product complex of the gas-phase ligand exchange Ta((CH3)3CN)(N(CH3)2)3 + Al(CH3)3 → Ta((CH3)3CN)(N(CH3)2)2(CH3) + Al(N(CH3)2)(CH3)2, multiplicity = 1 by ωB97X-D3(BJ) → entropy at 298 K and 1 bar relative to the separated reactants -230.7 J/(mol K), N-Al distance (additional bond between the two reactants) 1.94 Å, N-Al Mayer bond order (additional bond between the two reactants) 0.60, total Hirshfeld charge on the first reactant's atoms 0.24 e
reactant complex of the gas-phase reaction Ta(N(CH3)2)5 + SiH3OH → Ta(N(CH3)2)4(OSiH3) + HN(CH3)2, singlet; second reactant: a molecular model of a lone silanol, in its smallest model; surface modeled: silica by ωB97X-D3(BJ) → entropy at 298 K and 1 bar relative to the separated reactants -174.8 J/(mol K), total Hirshfeld charge on the first reactant's atoms -0.15 e
reactant complex of the gas-phase oxygen transfer Cu(hfac) + N2O → CuO(hfac) + N2, singlet; hfac: hexafluoroacetylacetonate by ωB97X-D3(BJ) → entropy at 298 K and 1 bar relative to the separated reactants -138.1 J/(mol K), Cu-N distance (additional bond between the two reactants) 1.90 Å, Cu-N Mayer bond order (additional bond between the two reactants) 0.38, total Hirshfeld charge on the first reactant's atoms -0.08 e
ZnCl2·(CH3)3CNH2 reactant complex preceding gas-phase protolysis to Zn((CH3)3CNH)Cl + HCl, multiplicity = 1 by ωB97X-D3(BJ) → entropy at 298 K and 1 bar relative to the separated reactants -142.0 J/(mol K), total Hirshfeld charge on the first reactant's atoms -0.28 e